First-principles data

Q: What does GW (G0W0 from r²SCAN) give for Sn2CaF6 (P-1)?
A: The calculated band gap is 5.78 eV.

Task: estimate the DFT-HSE06 result for Li2RuCdH6 (Cm).
Answer: calculated band gap 3.79 eV